| crystal | space group | functional | rigidity modulus [GPa] | modulus of elasticity in tension [GPa] |
|---|---|---|---|---|
| Cs6AlSb3 | P21/m | r2SCAN+rVV10 | 9 | 23 |
| CsRbSe | F-43m | r2SCAN+rVV10 | 5 | 14 |
| cubic Li1 Mg1 Ni1 Sn1 | F4̄3m, #216 | r²SCAN | 52 | 128 |
| orthorhombic Au2 Gd2 La1 | Pbam, #55 | r²SCAN | 18 | 49 |
| rhombohedral Al1 Mg2 O6 Ta1 | R3, #146 | r²SCAN | 98 | 248 |
| orthorhombic C1 Cr1 Mo1 | Pna2₁, #33 | r²SCAN | 127 | 321 |
| 2H-LiTaSe₂ | P6₃/mmc, #194 | r²SCAN | 52.8 | 128 |
| K2NaMnF6 | P4/mnc | r2SCAN+U | 25.5 | 65 |